Calculated properties

- KNaTeO3 in P3: DFT-HSE06 theoretical band gap E_g 4.73 eV
- Cs2AgAlCl6 in Fm-3m, Ge on the Al site (Ge_Al), 1 out of 4: r2SCAN+D3(BJ)-ATM (remark: doubtful: the moment doesn't fit the electron count, so bands are partly filled on this k-mesh) net magnetic moment of the simulation cell (spin only) 0.750 μ_B, maximum spin magnetic moment on a single atom 0.142 μ_B